Simulation summary

With r²SCAN, on the structure from HSE06, we obtain for orthorhombic AsCdP (space group I2₁2₁2₁, orthorhombic) a high-frequency dielectric constant calculated with r2SCAN of 10.96.

Calculations on tetragonal AlMo₂Nb (space group P4₂/mmc, tetragonal) with DFT (PBEsol) yield a ΔH_f of -0.2 eV atom⁻¹.

With linear response in r²SCAN, we obtain for trigonal B₄CdLi₄ (space group P3̄m1, trigonal) an electron-phonon coupling constant of 0.49.

Calculations on tetragonal AsBrSr (space group P4mm, tetragonal) with r²SCAN+rVV10 yield a cell volume per atom of 27 A^3/atom.

With phonons alone in r²SCAN, at 300 K, we obtain for hexagonal BaPd₅ (space group P6/mmm, hexagonal) a r2SCAN electron mean free path at 300 K of 5.0 nm.

With the learned potential PET-MAD, at its own relaxed structure and not DFT's, we obtain for orthorhombic K₂STe₂Zr (space group Cmc2₁, orthorhombic) a MLIP-relaxed volume of 35.16 A^3/atom, a ML-potential energy of formation for structures optimised with the same potential of -1.404 eV atom⁻¹ and a formation energy with respect to competing phases, with relaxations and energies from the same ML interatomic potential of 17 meV/atom.

Calculations on orthorhombic BLa₂Si₃ (space group Imm2, orthorhombic) with r²SCAN+rVV10 yield a total magnetic moment per atom of 0.0 Bohr magnetons per atom.

With r²SCAN+rVV10, we obtain for tetragonal IThTl (space group P4/nmm, tetragonal) a theoretical energy band gap of 0.0 eV.